Calculated properties

RPBE on rescaled rev-vdW-DF2 geometries run on Si-terminated (021) surface of C49-TiSi₂ containing one Pd-on-Ti point defect at a depth of 1.3 Å, axes a < c < b, Pd relaxes off the site (remark: the same calculation in rev-vdW-DF2 missed its lab check on pure metals; the real surface would probably be partly covered by its own adatoms) finished: Pd-for-Ti substitution energy vs. solid palladium and titanium = 1.24 eV, segregation energy relative to the equivalent site 4.5 Å below the surface (negative if this site is favored) = -1.07 eV